GGA-PBEsol gives CoThGe$_3$ in I4mm a density ρ of 9.52 g/cm³ and a total DOS at the Fermi energy of 0.32 per eV per atom.

optB86b-vdW predicts that YCa$_2$N$_2$ in P$\bar{3}$m1 has an E$_f$ of -1.31 eV per atom.

HSE06 hybrid DFT gives AlIn$_2$LiF$_6$ in Fm$\bar{3}$m a calculated smallest direct band-gap energy E$_g$,dir of 3.92 eV.

r2SCAN+D4 predicts that BiOF in Pbcm has a density ρ of 9.30 g/cm³. Measurements on BiOF (zavaritskite, P4/nmm) find a density of 9 g/cm³ (measured specific gravity).

r2SCAN+rVV10 predicts that Ca$_2$BCF$_3$ in P4/mbm has a magnetic moment per atom of 0.00 Bohr magnetons per atom.

the free ion's multiplets gives SmSF in P4/nmm a μ$_{eff}$ (free f ion, 300 K) of 1.6 Bohr magnetons.

r2SCAN meta-GGA gives ScKRb$_2$Cl$_6$ in Fm$\bar{3}$m an ε$_∞$ of 2.56.

r2SCAN meta-GGA gives Al$_4$BaO$_7$ in C2/c a density ρ of 3.58 g/cm³, an energy above the lowest-energy combination of other phases of 16 meV/atom and a cohesive energy E$_c$ of 6.33 eV per atom.

scattering in proportion to the density of states in r2SCAN with spin-orbit coupling gives TiRuRhIn in R-3m (temperature: 300, doping: 20) a S (n-type, 10²⁰ cm⁻³, 300 K, τ ∝ 1/DOS) of 28 uV/K and a Seebeck coefficient at 300 K and a hole concentration of 10²⁰ cm⁻³ (scattering rate proportional to the DOS) of 29 uV/K.

r2SCAN meta-GGA predicts that AuTa$_2$N in P$\bar{6}$m2 has a calculated bandgap energy of 0.00 eV.

HSE06 hybrid DFT predicts that RbSbClF$_3$ in I$\bar{4}$2m has a calculated bandgap energy of 4.72 eV.

r2SCAN meta-GGA predicts that GaHgMg$_2$ in Fm$\bar{3}$m has a density ρ of 6.74 g/cm³, an energy above the lowest-energy combination of other phases of 39 meV/atom, a cohesive energy E$_c$ of 1.84 eV per atom and a total DOS at the Fermi energy of 0.34 per eV per atom.